Simulation summary

| formula | symmetry | system | method | volume per atom [Å3/atom] |
|---|---|---|---|---|
| yttrium tungsten nitride (YWN3) | R3c | at 5 GPa | DFT-r2SCAN | 11.9 |
| Sn2Cs2Br4ClI | Amm2 | - | DFT-r2SCAN | 40.2 |
| SnPb2STe2 | P3m1 | +0.8% isotropic strain within the (0001) plane | DFT-PBEsol | 30.1 |
| Y2Ir2Cu | Immm | -1.5% uniaxial strain along [010] | DFT-r2SCAN | 19.4 |
| Ru-Ag-Ni compound Ru3AgNi2 | P3m1 | - | AM05 | 13.0 |
| cubic BiAgCs2Br6 | - | - | PET-OMat-S (machine-learned potential) | 37.8 |
| Ti-Nb-Zn compound TiNbZn2 | P4/mmm | [100] axis strained uniaxially by +2% | HSE12 | 15.7 |
| NaBrF2 | P6_3/mmc | [0001] axis strained uniaxially by -1% | DFT-PBEsol | 18.3 |